3C-SiC in F-43m, N on C's site next to a vacancy of C, 3C polytype, charge 0, spin 1/2, about Cs symmetry, nucleus: C with 4 Si at 1.87 to 1.89 Å, 1.87 Å from the atom with the most spin, mean of 2 alike by HSE06 hybrid DFT → smallest-magnitude principal component of the carbon-13 HFC tensor 10.5 MHz, middle principal component of the carbon-13 HFC tensor (ordered by magnitude) 10.7 MHz, ¹³C hyperfine tensor eigenvalue with the largest absolute value 17.4 MHz, core-polarization contribution to the ¹³C isotropic hyperfine coupling constant -1.84 MHz